Au on Cu's site in amorphous Cu50Zr50, mean over sites / PBEsol on r2SCAN geometries (remark: not checked against measurements; a learned potential made the glass; some hops end in hardly any well; sites were chosen for an easy hop of the host's atom) / barrier to hop into a neighbouring Cu vacancy 0.83 eV